DFT results

## Ga2Ti7O6 in C2/m
DFT-r2SCAN results
plasma frequency ω_p: 1.9 eV
rms Fermi velocity: 0.23 ×10⁶ m/s
spin-summed Fermi-level DOS: 0.32 per eV per atom
λ_ep: 0.38
electron–phonon transport coupling constant λ_tr: 0.40
λ_tr-weighted median phonon energy: 28 meV

## Y2HfN3 in P-3m1
PBEsol + SOC results
plasma frequency along the a axis: 5.5 eV
c-axis plasma frequency: 4.8 eV